First-principles data

Crystal	Space group	System	Method	Remark	Result
cubic V-Rh compound V7Rh	Im-3m	neutral missing vanadium atom (next to 2 Rh and 6 V), 32-atom supercell	TASK	-	density of states within about 0.4 eV of the Fermi energy 1.119 states/eV per atom
orthorhombic PdTl2ClBr3	Amm2	-	DD-PBE0	doubtful	computed maximum bandgap in the neighbourhood of the Fermi energy 2.534 eV
monoclinic ordered Ga0.5Al0.5As0.25Sb0.75	Cm	-	DFT-PBEsol	-	softest optical mode frequency at q = 0 (negative if unstable) 44.01 cm-1
tetragonal Hf2ZrC3 (hafnium zirconium carbide)	I4/mmm	(110) surface, 9.3-Å-thick slab	optB88-vdW	-	work function 4.3 eV